Computed values

At the r²SCAN level, Ag4GaZn2 (No. 65) (remark: metallic, and in good metals electrons carry most of the heat) shows a bulk over shear modulus of 3.23, a longitudinal sound speed of 3.84 km/s, a transverse sound speed of 1.80 km/s, a mean sound speed of 2.02 km/s, a Debye temperature of 234 K and a minimum lattice thermal conductivity of 0.62 W/(m K).